Calculated properties

crystal	case	theory	remark	lower bound of log10 of the WC(0001)-to-SiOCH uptake-rate ratio at 150 °C	upper limit of log10 of the uptake rate on WC(0001) over that on SiOCH at 150 °C
bare WC(0001), ending in W versus methylated amorphous SiO2 (a model of SiOCH), with 2.8 Si-CH3 and 1.4 OH per nm²	initial uptake of bis(ethylcyclopentadienyl)ruthenium after the inhibitor aniline (100 Pa; a layer with a one-molecule gap in each cell wherever it stays), precursor at 10 Pa	transition-state theory on optB88-vdW//r²SCAN+rVV10 (no better than guessing on published processes)	r2SCAN+rVV10 missed its lab check on sticking probabilities; first steps on ideal surfaces, not a film's selectivity; one patch of a glass that a learned potential made; the limits are for a further step that takes 1 s or no time; the slab may have a lower form; this approach missed its lab check on selectivity; uptake on SiOCH is rough; uptake on WC(0001) may be too high	14.4	18.1